Simulation summary

Cu₂CrGaO₄ [#12] was studied in HSE, where its largest spin moment on one atom equals 2.858 μB.

Within optB86b-vdW, B20 manganese silicide ((001) biaxial strain, ε = +0.75%) is found to have a density of states within about 0.2 eV of the Fermi level of 0.689 states/eV per atom, a spin polarisation near the Fermi level of -47.81 % and a largest spin moment on one atom of 1.040 μB. Experiment gives unstrained MnSi (B20, P213) an ordered moment of 0.4 μB (for Mn, approximate, helical ordered state).

HgBe₃S₃Te [#160] was studied in HSE (remark: doubtful: it includes the strain energy of another functional's geometry), where its formation energy equals -0.76 eV/atom.

ZrCu₂Zn [#225] was studied in GGA-PBEsol, where its density of states within about 0.2 eV of the Fermi level equals 0.337 states/eV per atom and its mean Fermi velocity equals 5.583 10⁵ m/s.

Within r²SCAN, AgPN2 [I-42d] (at 12 GPa) (remark: without LO-TO splitting) is found to have a highest zone-center phonon frequency of 1156 cm-1.

SnWSSe₃ [#156] was studied in rVV10, where its density of states within about 0.2 eV of the Fermi level equals 0.243 states/eV per atom.

Within SevenNet-0 (machine-learned potential), TaNbWRu [P4mm] is found to have a formation energy of -0.25 eV/atom.

Al2AsSbO8 [Cmmm] was studied in GGA-PBEsol, where its bulk modulus equals 219 GPa.

Within HISS, Ta₂Ru [#69] is found to have a density of states within about 0.4 eV of the Fermi level of 0.488 states/eV per atom.

Ni₄ZnSb [#12] was studied in HSE, where its formation energy equals -0.12 eV/atom.

germanium(IV) selenide (GeSe₂) [#60] was studied in MACE-MPA-0 (machine-learned potential) (remark: doubtful: it relaxed to a cell whose proportions differ from the given one's by over 8%), where its highest zone-centre vibration of the computed cell equals 202.7 cm⁻¹.

ordered Sn₀.₂₅Ge₀.₁₂₅Si₀.₆₂₅ [#111] (+1.5% uniaxial deformation along [110]) was studied in r²SCAN, where its lattice constant a equals 5.776 Å, its lattice constant c equals 5.748 Å, its density equals 3.901 g/cm³, its mean distance to the nearest neighbour equals 2.450 Å, its shortest distance from Sn to its first shell of neighbours equals 2.565 Å and its longest distance from Sn to its first shell of neighbours equals 2.575 Å.

WZ aluminium arsenide (-2.4% uniaxial deformation along [0001]) was studied in DD-PBE0, where its theoretical smallest direct gap equals 2.091 eV. Experiment gives unstrained AlAs (phase not stated) a smallest direct gap of 3.1 eV (2 K).

Within HSE, CsLiGeF₆ [#149] (biaxially strained by +3% in the (0001) plane, cell otherwise fixed) is found to have a theoretical smallest direct gap of 8.416 eV, an energy relative to the unstrained cell of 5.349 meV/atom and a mean in-plane stress, positive in tension of 1.548 GPa.

Within r²SCAN, Ta₃W₂Ti [#156] is found to have a phonon-limited resistivity at 300 K of 24.7 μΩ cm.

Within GGA-PBEsol, Hg₂Zn₃Se₄Te [#160] ((0001) biaxial strain, ε = +0.5%) (remark: without LO-TO splitting) is found to have a highest zone-center phonon frequency of 224 cm-1.

Within r2SCAN+D3(BJ)-ATM, Mg2AlBiO6 [R3] is found to have a mean electron effective mass of 0.45 m_e.

Cu₃Ni [#221] (at the lattice parameters of Cu₃Al) was studied in DFT-LDA, where its density of states within about 0.2 eV of the Fermi level equals 0.579 states/eV per atom, its mean Fermi velocity equals 4.114 10⁵ m/s and its largest spin moment on one atom equals 0.000 μB.

NaCoF₆ [#148] was studied in r²SCAN (remark: doubtful: two programs disagree under PBEsol), where its largest spin moment on one atom equals 1.402 μB.

HfMoSi₂C₄ [#156] (biaxially strained by +2% in the (0001) plane, cell otherwise fixed) was studied in HSE (remark: doubtful: the average over energy may be far from the value at the Fermi level itself, and can even change the other way), where its density of states within about 0.2 eV of the Fermi level equals 0.256 states/eV per atom.

Within HSE, SnSO [P21212] (on the lattice of PbSO) (remark: doubtful) is found to have a theoretical smallest direct gap of 1.065 eV.

Ba₃Al₂WO₉ [#164] was studied in GGA-PBEsol, where its elastic constant C33 equals 333.3 GPa, its elastic constant C44 equals 65.19 GPa, its Poisson's ratio (Hill average) equals 0.289, its longitudinal speed of sound in a polycrystal equals 5.977 km/s, its transverse speed of sound in a polycrystal equals 3.257 km/s and its elastic Debye temperature equals 469.9 K.

Within GGA-PBEsol, Ta₂Zr₂VN₅ [#187] (at the lattice parameters of Ta₂Nb₂VN₅) is found to have a phonon-limited resistivity at 300 K of 28.5 μΩ cm.

dhcp gold was studied in r²SCAN, where its density equals 18.62 g/cm³, its mean distance to the nearest neighbour equals 2.917 Å, its lattice constant a equals 2.919 Å, its lattice constant c equals 9.522 Å and its mean distance from the Au site to its 12 nearest neighbours equals 2.918 Å. Experimentally, Au (fc cubic, Fm-3m) has a density of 19.3 g/cm³ (293 K).

Within GGA-PBEsol, MgAlB₄ [#191] ((2+2) SL) is found to have a resistivity from phonons at 300 K (in the basal plane) of 3.805 μΩ cm, an electron-phonon coupling constant λ of 0.368 and an electrons' mean free path at 300 K of 35.83 nm.

Within HSE, LiLaSTe [P3m1] is found to have a lowest optical phonon at the zone centre (negative if imaginary) of 85.60 cm⁻¹.

Within PET-MAD-S 1.6 (machine-learned potential), Ti₆RuAlC₄ [#187] is found to have a lowest optical phonon at the zone centre (negative if imaginary) of 61.88 cm⁻¹.

PtSi₂ [#225] was studied in RPA@r2SCAN, where its formation energy equals -0.35 eV/atom.

LaCN2I [P21/m] was studied in GGA-PBEsol (remark: doubtful), where its hole mass (harmonic mean over directions) equals 0.550 m_e.

Within GGA-PBEsol, B3As2Sb [I-4m2] (+2% biaxial strain in the (001) plane) is found to have a theoretical band gap of 0.52 eV.

Within r2SCAN+rVV10, W2O2I3Br5 [P1] is found to have a highest zone-centre vibration of the computed cell of 900.5 cm⁻¹.

Within GGA-PBEsol, Ca₂OTe [#122] is found to have a volume of 23.7 Å³/atom.